Calculated properties

Compound & Space group & System & Theory & Remark & Result \\
\hline
GaAl5 & P-3m1 & (10-10) surface, 4.9 Å film & GGA-PBEsol & - & electronic DOS in a window of about ±0.2 eV centered on the Fermi energy 0.514 states/eV per atom \\
Y₆BiSe₅(010) surface & C2/m & 6.1 Å thick & r2SCAN+SOC & - & electronic DOS in a window of about ±0.2 eV centered on the Fermi energy 0.643 states/eV per atom \\
Si₂Te₃ & P3̄1m & - & rVV10 & - & electronic DOS in a window of about ±0.2 eV centered on the Fermi energy 0.385 states/eV per atom; GH 12.72 GPa; Hill-averaged Young's modulus 33.66 GPa; elastic constant C11 72.01 GPa; elastic constant C12 29.42 GPa; elastic constant C13 16.84 GPa \\
WReSe4 & Pmmn & sheet, 2 layers & HSE06+D3(BJ) & - & electronic DOS in a window of about ±0.2 eV centered on the Fermi energy 0.327 states/eV per atom \\
YPd2Ga & Pnma & (100) surface, 10.9 Å film & WC & - & electronic DOS in a window of about ±0.2 eV centered on the Fermi energy 0.629 states/eV per atom \\
Mg₄PtSi₂(112̄0) surface & R3̄m & 4.4 Å thick & HISS & - & electronic DOS in a window of about ±0.2 eV centered on the Fermi energy 0.300 states/eV per atom \\
BaYPd₂Ga₂(112̄0) surface & P3̄m1 & 9.0 Å thick & HISS & - & electronic DOS in a window of about ±0.2 eV centered on the Fermi energy 0.623 states/eV per atom \\
Ta₆V₇(101̄1) surface & R3̄m & 12.8 Å thick & HSE06 hybrid DFT & - & electronic DOS in a window of about ±0.2 eV centered on the Fermi energy 0.657 states/eV per atom \\
CoPtZn₂(110) surface & Fm3̄m & 6.2 Å thick & HSE03 & - & electronic DOS in a window of about ±0.2 eV centered on the Fermi energy 0.319 states/eV per atom; largest single-site spin moment (m_max) 1.954 Bohr magnetons \\
MnNiGe(001) surface & Pnma & 14.0 Å thick & HSE06 hybrid DFT & - & electronic DOS in a window of about ±0.2 eV centered on the Fermi energy 0.326 states/eV per atom; spin polarisation in the vicinity of the Fermi level -20.53 %; largest single-site spin moment (m_max) 4.133 Bohr magnetons \\
GeSi₃C₃Sn(010) surface & Amm2 & 6.9 Å thick & optPBE-vdW & doubtful & electronic DOS in a window of about ±0.2 eV centered on the Fermi energy 0.424 states/eV per atom \\
NbFeSe₂ & P2₁/c & 2D sheet, 1-layer-thick film & r2SCAN meta-GGA & - & electronic DOS in a window of about ±0.2 eV centered on the Fermi energy 0.252 states/eV per atom; spin polarisation in the vicinity of the Fermi level 0.34 %; largest single-site spin moment (m_max) 2.581 Bohr magnetons \\